* Ca2ZnSbN (P4/mmm), holes: HSE06 + spin-orbit coupling Seebeck coefficient α for a doping density of 1e+18/cm³ at 600 K 25 μV K⁻¹, Seebeck coefficient α for a doping density of 1e+19/cm³ at 600 K 25 μV K⁻¹, Seebeck coefficient α for a doping density of 1e+20/cm³ at 600 K 29 μV K⁻¹, Seebeck coefficient α for a doping density of 1e+21/cm³ at 600 K 31 μV K⁻¹
* Rb2KHoF6 (Fm-3m), electrons as charge carriers: hybrid DFT (HSE06) Seebeck coefficient α for a doping density of 1e+18/cm³ at 600 K -501 μV K⁻¹, Seebeck coefficient α for a doping density of 1e+19/cm³ at 600 K -305 μV K⁻¹, Seebeck coefficient α for a doping density of 1e+20/cm³ at 600 K -129 μV K⁻¹
* hexagonal Ge2Sb2Te5 (P-3m1), electrons: r2SCAN + spin-orbit coupling (remark: The undoped crystal's own electrons and holes change the coefficient by 10 μV/K or more up to 10¹⁹ per cm³ at 300 K, up to 10²⁰ at 600 K and up to 10²¹ at 900 K, and the second set's often at heavier doping and lower temperature too. Those values, of which some even have their sign reversed, hang on the gap, and on giving electrons and holes the same relaxation time. r2SCAN usually makes a gap too narrow. HSE06 gives these bands a gap of 0.09 eV) Seebeck coefficient α for a doping density of 1e+18/cm³ at 600 K 16 μV K⁻¹, Seebeck coefficient α for a doping density of 1e+19/cm³ at 600 K 1 μV K⁻¹, Seebeck coefficient α for a doping density of 1e+20/cm³ at 600 K -116 μV K⁻¹, Seebeck coefficient α for a doping density of 1e+21/cm³ at 600 K -78 μV K⁻¹
* CdZnTe2 (P-4m2), electrons as charge carriers: r2SCAN + spin-orbit coupling Seebeck coefficient α for a doping density of 1e+18/cm³ at 600 K -298 μV K⁻¹, Seebeck coefficient α for a doping density of 1e+19/cm³ at 600 K -128 μV K⁻¹, Seebeck coefficient α for a doping density of 1e+20/cm³ at 600 K -52 μV K⁻¹